DFT-PBE predicts that Ag2Ta2P3Cl3 (space group Amm2) has a density of states within about 0.2 eV of the Fermi level of 0.493 states/eV per atom.
LDA (VWN) gives Zr3Tl (space group Pm-3n) a density of states within about 0.2 eV of the Fermi level of 0.965 states/eV per atom.
DFT-PBE gives TaNi3Cu3Ga (space group Pmmm) a density of states within about 0.2 eV of the Fermi level of 0.988 states/eV per atom.
DFT-r2SCAN gives Au4NF (space group I-4m2) a density of states within about 0.2 eV of the Fermi level of 0.301 states/eV per atom.